compound; system; theory; remark; result
low quartz (SiO2); sulfur dopant on an oxygen site neighboring an oxygen self-interstitial, q = -2; r2SCAN meta-GGA; -; "net atomic charge from Bader analysis for one Si atom 0.7 Å from the center of the defect 3.23 e; average net Bader charge of 2 oxygen atoms at a distance of 1.5 Å from the defect centre -1.62 e; net atomic charge from Bader analysis for one O atom 1.7 Å from the center of the defect -1.61 e; net atomic charge from Bader analysis for one O atom 2.3 Å from the center of the defect -1.62 e; net atomic charge from Bader analysis for one Si atom 3.0 Å from the center of the defect 3.22 e; net atomic charge from Bader analysis for one Si atom 3.1 Å from the center of the defect 3.22 e"
Si(100)-(2×1) with one OH and one H coadsorbed on each dimer in a non-alternating arrangement along the row; "Si atom (in Cl2HSi; bonded to H and 2 Cl, and to O of the surface) of reacted SiHCl3 (split into Cl2H2OSi (with OH from the slab, with no bond to the surface) and Cl (on Si)), adsorbed at an areal density of 0.85/nm²"; r²SCAN on r²SCAN+rVV10 geometries; other products may be lower; "ground-state q_Bader(Si) 2.92 e; Bader charge of Si with the core hole (hole charge included) 2.50 e; adsorbate's uptake of Bader electrons in response to core ionisation (overstates the charge transfer) 0.27"
β-Si3N4(0001) slab terminated by 6.0 NH2 and 6.0 NH per square nanometer of surface; "Si atom (in Cl2Si; bonded to 2 Cl, and to N and Si of the surface) of reacted SiCl2 (turned into Cl2H2NSi (with NH2 from the slab, on Si)), adsorbed at an areal density of 0.67/nm²"; r²SCAN on r²SCAN+rVV10 geometries; other products may be lower; "ground-state q_Bader(Si) 1.80 e; Bader charge of Si with the core hole (hole charge included) 1.47 e; adsorbate's uptake of Bader electrons in response to core ionisation (overstates the charge transfer) 0.69"